Computed values

Crystal, Space group, Functional, Formation energy [eV/atom]
BaTiN2, P4/nmm, optB88-vdW, -1.81